silylated SiO<sub>2</sub> (α-cristobalite, (101) face) with 2.4 –OSi(CH₃)₃ and 2.4 residual OH per nm², N atom (in a molecule with no bond to the surface; bonded to 3 H; accepting an H bond from O, donating an H bond to O) of intact adsorbed NH3, adsorbed at an areal density of 0.61/nm²
functional: HSE06 ΔSCF on r²SCAN+rVV10 geometries
remark: its lab check passed, but had no case like this; one of several forms of this termination
BE(N 1s) relative to E<sub>vac</sub> of the surface prior to adsorption (single-line experimental calibration): 404.47 eV

hafnon (HfO<sub>4</sub>Si), point defect Ti<sub>Hf</sub>, charge +1, spin 1/2, about C1 symmetry, nucleus: O with 1 Si at 1.65 Å and 2 Hf at 2.17 to 2.26 Å, 2.41 Å from the atom with the most spin
functional: DD-PBE0 on HSE06 geometries
¹⁷O isotropic hyperfine coupling constant: -35.2 MHz
¹⁷O anisotropic HFCC A<sub>aniso</sub> (A∥ = A<sub>iso</sub> + 2A_aniso): -36.0 MHz
¹⁷O quadrupolar coupling constant C<sub>Q</sub>: 3.03 MHz
Voronoi spin population of the atom: 0.211 electrons

elementary step HCOOH* ⟶ HCOO* + H* on a Ru(0001) surface precovered with 2,3-dimethylbutadiene at 1.3 nm⁻², 1.59 nm² cell, dmbd: 2,3-dimethylbutadiene
functional: rev-vdW-DF2
remark: this method missed its lab check on clean surfaces' barriers
barrier height from the adsorbed reactant to the transition state: 0.22 eV
reverse barrier height, E<sub>b</sub>,rev, from products at infinite separation on the surface: 1.37 eV

monoclinic HfO<sub>2</sub> (space group P2<sub>1</sub>/c, monoclinic), Lu<sub>Hf</sub>-Si<sub>Hf</sub> complex, charge -1, atom: Si with 4 O at 1.63 to 1.71 Å, part of the defect
functional: PBEsol ΔSCF on r²SCAN geometries
remark: such values missed their lab check; the frozen core may make Si's shifts 10 to 20% too large
Si 2p XPS chemical shift vs. Si on the Hf site (q = 0): -0.32 eV

GaN (wurtzite), Mg content 8.33% and Ta content 4.17% of cation sites, zero pressure, single Ga<sub>42</sub>Mg<sub>4</sub>Ta<sub>2</sub>N<sub>48</sub> SQS realization, lowest switching path found with all atoms free to move independently, 48 f.u.
functional: DFT (LDA)
remark: not checked against measurements
switching barrier E<sub>b</sub>: 111.3 meV per formula unit

gaseous Ir(Me-amd)(SiH2Cl)Cl(CO), Me-amd: N,N'-dimethylacetamidinate
functional: ωB97X-D3(BJ)
electric dipole moment: 6.76 D

amorphous form of Ga<sub>2</sub>O<sub>3</sub>, O atom (bonded to 3 Ga; to 4 Ga without the defect; 2.19 Å from the defect) at an O vacancy (charge +2; the missing O was bonded to 3 Ga; nearest metals Ga at 2.1 Å, Ga at 2.1 Å, Ga at 2.2 Å, Ga at 3.1 Å and Ga at 3.1 Å)
functional: DFT (r2SCAN)
remark: not checked against measurements; a learned potential made the glass; without the cell's charged background, about 0.2 eV higher per unit of positive charge; with the core hole its sign may differ
initial-state ΔBE(O 1s) vs. the O mean in the defect-free film: 0.12 eV
O 1s binding energy shift in the initial-state approximation, relative to the same atom without the defect: 0.48 eV

Al-terminated Al<sub>3</sub>Ti(110) surface with one Al atom at 4.0 Å depth replaced by Rh, optimized geometry has Rh off its nominal site
functional: r²SCAN+rVV10 on rescaled rev-vdW-DF2 geometries
remark: the same calculation in rev-vdW-DF2 missed its lab check on pure metals
ΔE<sub>sub</sub> (Rh from Rh(s), Al to Al(s)): 0.48 eV

amorphous ternary oxide containing gallium and zinc in a mole ratio of 2 to 1, Ga atom (bonded to 4 O; 3.51 Å from the defect) at an O vacancy (charge +2; the missing O was bonded to 2 Ga and 1 Zn; nearest metals Ga at 1.8 Å, Zn at 2.3 Å, Ga at 2.4 Å, Ga at 3.1 Å and Ga at 3.1 Å)
functional: HSE06 on r²SCAN geometries
remark: such values missed their lab check; a learned potential made the glass
nuclear quadrupole coupling constant C_Q of ⁷¹Ga: 27.9 MHz

amorphous phase of In-Ga-Zn-O with 3:2:1 cation stoichiometry, H atom (neighbours Zn at 1.71 Å (which has 4 O), Zn at 1.76 Å (4 O); nearest O at 2.55 and 2.62 Å) at an O vacancy with one H 2.9 Å away (charge -1; as H on metal; the missing O was bonded to 1 In, 1 Ga and 2 Zn; the metals nearest to the vacant site are Ga at 1.7 Å, In at 1.9 Å, Zn at 2.2 Å, Zn at 2.3 Å and In at 3.6 Å)
functional: HSE06 on r²SCAN geometries
remark: such values missed their lab check, which had only other elements; a learned potential made the glass; it may ionize in a larger cell; metals trap two of the electrons, and in HSE06 such forms are almost never as stable as charge +1
²H quadrupole coupling C_Q (eQV_zz/h): 0.064 MHz
asymmetry parameter η of the electric field gradient tensor: 0.14

vacancy-compensated Ca-doped Hf<sub>0.5</sub>Zr<sub>0.5</sub>O<sub>2</sub> in the antipolar Pbca structure, 6.25% Ca on cation sites, 3.12% V_O on O sites, in-plane cell vectors of the polar phase's (001) plane scaled by 0% biaxial strain, own orientation of lowest energy, one special quasi-random Hf<sub>15</sub>Zr<sub>15</sub>Ca<sub>2</sub>O<sub>62</sub> cell
functional: r²SCAN+rVV10
average Bader charge per Ca atom: 1.59 e
average Bader charge per Hf atom: 2.72 e
average Bader charge per Zr atom: 2.68 e
average Bader charge per O atom: -1.36 e

aqueous-phase [Ge(C<sub>6</sub>H<sub>5</sub>O)(OH)<sub>4</sub>]−, trigonal bipyramidal, singlet, ligand bound by 1 phenolic O; ligand, in any protonation state: phenolate
functional: B3LYP-D4/C-PCM with 12 explicit outer waters
d<sub>mean</sub>(Ge–O_phenolic): 1.973 Å
average Ge–OH bond length: 1.827 Å
count of donated hydrogen bonds to outer-sphere water: 3
total number of HBs accepted from the outer solvating waters: 7

the reaction CH2CN* → CHCN* + H* on Al-terminated NiAl(100)
functional: harmonic transition-state theory on RPBE//rev-vdW-DF2
log₁₀ of the forward rate constant k<sub>f</sub> (s⁻¹) at 200 °C: -1.4
log₁₀ of the forward rate constant k<sub>f</sub> (s⁻¹) at 300 °C: 1.3
log₁₀ of the forward rate constant k<sub>f</sub> (s⁻¹) at 400 °C: 3.2
log10 of the reverse rate constant in s⁻¹ at 300 °C, per site at unit coverages: 1.5

extra Y atom in methyl-doped organosilicate glass (SiCOH) at one CH3 to three Si, ε<sub>F</sub> = E<sub>g</sub>/2, referenced to the VBM
functional: PBEsol on r²SCAN geometries
remark: not checked against measurements; the glass is a bond-switching model; a higher charge may be more stable
charge state with the lowest formation energy: 1 e

wurtzite GaN (space group P6<sub>3</sub>mc, hexagonal), point defect Rh<sub>i</sub>, charge +3, atom: Ga with 4 N at 1.81 to 2.07 Å and 1 Rh at 2.32 Å, 2.3 Å from the defect
functional: PBEsol ΔSCF on r²SCAN geometries
remark: such values missed their lab check, which had only other elements
change in gallium 2p binding energy from its perfect-crystal value: 1.82 eV

pristine Al(111) surface, reaction ZnEt* → Zn* + Et* (further dissociation; following ZnEt2 → ZnEt* + Et*; the grafted Zn is bonded to three Al of the surface), 1.10 nm² surface cell
functional: r²SCAN+rVV10
remark: not checked against measurements
forward reaction barrier, E<sub>a</sub>,fwd: 0.71 eV
ΔE‡_rev: 0.31 eV